We ran rev-vdW-DF2 on Al<sub>2</sub>TeSe [P-6m2] and found that its calculated band gap is 0.88 eV.